First-principles data

Q: What does hybrid DFT (HSE06) give for Cs2PdTeSe (Pmc21, No. 26)?
A: The computed band gap is 1.92 eV.

Task: estimate the hybrid DFT (HSE06) result for ordered Y2NBr1.5Cl1.5 (Cm, No. 8).
Answer: computed band gap 2.99 eV

Q: What does HSEsol give for BaMgAu (P4/nmm)?
A: The computed band gap is 0.00 eV.

Task: estimate the DFT (r2SCAN) result for the (110) surface of Ba2LaAu (P4mm) (13.8 Å film).
Answer: computed band gap 0.00 eV

Task: estimate the DFT (LDA) result for ZrMoSi(001) surface (Pnma, No. 62) (slab thickness = 16.3 Å).
Answer: computed band gap 0.00 eV

Q: What does HSE06+D3 give for Sb2S2Te (R-3m)?
A: The computed band gap is 1.28 eV.

Q: What does rev-vdW-DF2 give for a free-standing 2D crystal of TeS2 (C2, No. 5) (1 ML) (remark: doubtful: it relaxed to a cell whose proportions differ from the given one's by over 8%)?
A: The computed band gap is 1.73 eV.

Q: What does GAM give for the (010) surface of HgSn3SbP (P21/m) (4.0 Å film)?
A: The computed band gap is 0.16 eV.

Q: What does DFT (LDA) give for Rh2In3 (P-3m1, No. 164)?
A: The computed band gap is 0.00 eV.

Q: What does DFT (r2SCAN) give for the (010) surface of PtAu5 (Cmmm) (17.9 Å film)?
A: The computed band gap is 0.00 eV.

Q: What does DFT (r2SCAN) give for the (101) surface of SrRuGa (P4/nmm) (7.5 Å film)?
A: The computed band gap is 0.00 eV.

Q: What does DFT-PBEsol give for PbSnSSe (Cm, No. 8)?
A: The computed band gap is 0.00 eV.